formula; space group; case; method; remark; net magnetic moment [μB/atom]
RuCo3Cu; R3m, #160; -; BEEF-vdW; -; 0.94
CrPd4Au4; I4/mmm, #139; -; hybrid DFT (HSE06); not the ground state; 0.46
Y2Fe2CSn2 (010); C2/m, #12; 8.1 Å slab; hybrid DFT (HSE06); -; 0.62
ErMn2Ge2; I4/mmm, #139; -; PBEsol+U; -; 1.27
Pt4Ni4Ga; -; (100) film, approximately 8 Å thick, indexed in the ordered unit cell, with Co on the outermost Ni sites; hybrid DFT (HSE06); -; 0.75
WCo5 (10-10); P-62m, #189; 7.5 Å slab; DFT (PBEsol); -; 0.81
VMn2Zn; P4/mmm, #123; -; DFT (r2SCAN); doubtful; 1.08
D019 Fe3Ge; P63/mmc; (10-11) surface, 9.0 Å film; WC; -; 1.56
CrRh3 (0001); P63/mmc, #194; 8.4 Å slab; DFT (r2SCAN); doubtful; 0.36
NiAg2Cu4; R3m; (11-20) surface, 4.0 Å film; WC; -; 0.08
LiUO3; R3c; (11-20) surface, 8.1 Å film; PBEsol+SOC; doubtful: differences from other cells or methods may come from unequal k-meshes, smearings or other settings; 0.14
MoCo2 (001); Cmcm, #63; 8.2 Å slab; DFT (r2SCAN); -; 0.65
Fe8Al2Si (100); C2/m, #12; 10.0 Å slab; DFT (r2SCAN); -; 1.76
Co2PdNi5 (11-20); R3m, #160; 6.3 Å slab; DFT (r2SCAN); -; 1.00
U2Sb2BiAs; P-4m2, #115; -; mBEEF; doubtful: the cells may be in different spin or electronic states, so their differences needn't come from the stated change; 0.64
Ta5Fe (101); P4/mmm, #123; 12.1 Å slab; DFT (PBEsol); -; 0.02